1. surface obtained by adding 10.2 Cl atoms per nm² to pristine Si(100) with tilted dimers in p(2×2) order, one impact of a neutral 50 eV Ar atom, incident along the normal, aimed at a point 0.1 Å from the middle of the widest gap between the top atoms, on a line that passes 0.29 Å from Cl 1.1 Å below the top and 0.60 Å from Si 3.0 Å below the top, slab at 0 K, depths below the host's highest atom, negative above it: r²SCAN molecular dynamics (remark: the slab is thin for this impact; one trajectory, not a mean) depth of the projectile (at 0.8 fs) -2.55 Å, depth of the projectile (at 5 fs) -1.90 Å, depth of the projectile (at 9.2 fs) -1.25 Å, depth of the projectile (at 13.5 fs) -0.61 Å, depth of the projectile (at 18.8 fs) 0.01 Å, depth of the projectile (at 20.1 fs) 0.10 Å